DFT results

r2SCAN+rVV10 predicts that the reaction As-Se + HF → As-F + H-Se of one molecule with one As-Se bond in As$_{2}$Se$_{3}$ in the amorphous state (in the product structure for one 2.49 Å bond of the attacked AsSe3 unit, selected for low transition-state energy, the leaving Se bridging 2 As at an angle of 90°) (remark: a learned potential made the glass) has a Bader effective charge of the As being attacked of 1.03 e, a net atomic charge of the leaving Se from Bader analysis of -0.04 e, a net atomic charge of the molecule's F from Bader analysis of -0.72 e and a partial charge (Bader) on the transferred H of -0.06 e.